Crystal	Space group	System	Functional	Bader charge of the Ir atom (defect charge +2) [e]	Bader charge of the Ir atom (defect charge +1) [e]	Bader charge of the Ir atom (defect charge 0) [e]	Bader charge of the Ir atom (defect charge -1) [e]	Bader charge of the Ir atom (defect charge -2) [e]
ordered In0.125Al0.875N	Cm	Ir_In center, ordered alloy	DFT-r2SCAN	1.28	1.04	0.76	0.44	-0.06